Simulation summary

* C$_4$GeSi$_4$Sn [No. 8]: r2SCAN-L density of states within about 0.4 eV of the Fermi level 0.103 states/eV per atom
* Ti5GaSb2 [I4/mcm]: DFT-r2SCAN density of states within about 0.4 eV of the Fermi level 0.807 states/eV per atom
* Pt2Te3 [C2/m], W substituting for Pt (next to 3 Pt and 3 Te), 1 in 12: TM density of states within about 0.4 eV of the Fermi level 0.357 states/eV per atom
* Al$_3$CuNiPt [No. 156], Ag$_{Cu}$, on 1 of 6 sublattice sites: r2SCAN+SOC density of states within about 0.4 eV of the Fermi level 0.259 states/eV per atom
* AgPdY$_2$ [No. 123], V$_{Y}^{×}$, 32-atom supercell: DFT-PBEsol density of states within about 0.4 eV of the Fermi level 0.728 states/eV per atom
* CuIrZn$_6$ [No. 25], V$_{Cu}^{×}$, 32-atom supercell: DFT-PBEsol density of states within about 0.4 eV of the Fermi level 0.311 states/eV per atom
* AlPd$_5$Y [No. 123], Ni$_{Pd}$ (12-fold site), on 1 of 20 sublattice sites: r2SCAN+rVV10 density of states within about 0.4 eV of the Fermi level 0.478 states/eV per atom
* BaNi2Ge [R-3m], Co substituting for Ni, 1 in 16: DFT-PBEsol density of states within about 0.4 eV of the Fermi level 0.712 states/eV per atom